Simulation summary

Compound & Space group & System & Theory & Remark & Result \\
\hline
Au2SbF8 & C2/m & sheet, 1 layer & rev-vdW-DF2 & doubtful & cleavage energy 0.2 J/m² \\
InAl₃P₃As & Cm, #8 & - & GGA-PBEsol & - & volume 22 Å³ per atom \\
GdLuO₃ (001) & Pnma, #62 & 5.6 Å thick layer & r²SCAN & - & net magnetic moment 1.4 μB per atom \\
FeSeO₄ (ferrous selenate) & Pmn2₁, #31 & N atom occupying an O lattice site (site 1 of 3), with 6.25% nitrogen & GGA-PBEsol & not the ground state & computed gap between filled and empty levels 0.000 eV; computed widest gap near the Fermi level 0.262 eV \\
Sn2GeSi & P-3m1 & neutral Si vacancy, 32-atom cell, from the pure elements & PET-OMat-S (machine-learned potential) & - & formation energy -0.2 eV \\
CuHfNS & R-3m, #166 & I atom occupying a S lattice site, 1 of 8 replaced & optPBE-vdW & - & substitution energy 1.8 eV \\
Ca₃PtGa₃Sn₂ & P-62m, #189 & - & PET-MAD-S 1.6 (machine-learned potential) & - & volume 23 Å³ per atom \\
Sc₈As₄S₃ & C2/m, #12 & W atom occupying a Sc lattice site (next to 2 As and 3 S), 1 of 16 replaced & r²SCAN & - & substitution energy 4.9 eV \\
TiAuAl (11-20) & P-6m2, #187 & 6.5 Å thick layer & rev-vdW-DF2 & - & work function 4.8 eV \\
Ga₆PSb₂As₃ & P1, #1 & - & r²SCAN & - & formation energy -0.4 eV per atom \\
ScHfTi₂Sb₂ (100) & I4mm, #107 & 7.9 Å thick layer & GGA-PBEsol & - & work function 4.0 eV \\
TaNbWAl₉ & Fmm2, #42 & neutral antisite Ta on the Al sublattice (next to 8 Al, 1 Nb, 1 Ta and 2 W), calculated in a cell of 36 atoms & r²SCAN & - & density of states within about 0.4 eV of the Fermi level 0.259 states/eV per atom \\
WRu₁₂ & Im-3, #204 & Mn atom occupying a Ru lattice site, 1 of 24 replaced & GGA-PBEsol & - & density of states within about 0.4 eV of the Fermi level 1.105 states/eV per atom; spin polarisation near the Fermi level 0.15 %; net spin moment of the cell 1.983 μB; largest spin moment on one atom 2.098 μB \\
Hf₄GaAlN₂ & P-6m2, #187 & neutral missing Al atom, calculated in a cell of 32 atoms & GGA-PBEsol & - & density of states within about 0.4 eV of the Fermi level 0.404 states/eV per atom \\
BaMnPF (100) & P4/nmm, #129 & 7.9 Å thick layer & LDA+U & - & net magnetic moment 1.1 μB per atom \\
TaRe₃S₄Te₄ & R3m, #160 & - & HSE & - & density of states within about 0.4 eV of the Fermi level 0.279 states/eV per atom \\